Calculated properties

Cs2AgAuCl6 (I4/mmm), +0.8% uniaxial strain along [001] by DFT-PBEsol => ⟨ε⊥⟩ -0.091 %
Ag3TaS3Te (R3m) by MACE-MPA-0 (machine-learned potential) (remark: without LO-TO splitting) => maximum zone-center phonon frequency (no LO-TO splitting) 384 1/cm